According to r2SCAN, monoclinic Zn$_2$SiGeP$_4$ (Pm) has a volume of 19.6 Å³/atom.

At the PET-OMat-S+D3(BJ) (machine-learned potential) level, a neutral W monovacancy (site 3 of 4) in orthorhombic W$_2$SSe$_3$ (Pmm2) (24-atom cell, chemical potentials of the pure elements) shows a formation energy of 5.01 eV.

According to r2SCAN, a neutral Al monovacancy (site 3 of 5) in tetragonal Al$_7$AgLa$_2$ (P-4m2) (40-atom simulation cell) has a density of states within about 0.4 eV of the Fermi level of 0.302 states/eV per atom.

At the PBEsol level, the trigonal Cd$_3$MgS$_3$Se (11-20) surface (P3m1) (10.4 Å thick film) shows an ionization energy of 5.95 eV.

According to MACE-MPA-0 (machine-learned potential), tetragonal Pb$_2$Pd (I4/mcm) has a formation energy of -0.21 eV/atom.

According to r2SCAN, La6AgAuO12 (C2/m) (remark: doubtful) has a hole mass (harmonic mean over directions) of 2.078 m_e.

At the BEEF-vdW level, a neutral Pd monovacancy (site 1 of 5) in tetragonal Pd$_{12}$Mn$_3$Sb (P4/mmm) (32-atom simulation cell) shows a density of states within about 0.4 eV of the Fermi level of 0.740 states/eV per atom, a spin polarisation near the Fermi level of 2.63 %, a net spin moment of the cell of 27.53 μB and a largest spin moment on one atom of 3.981 μB.

At the r2SCAN level, LiVTiSe4 (Cm) (remark: doubtful: it includes the strain energy of another functional's geometry) shows a formation energy of -1.22 eV/atom.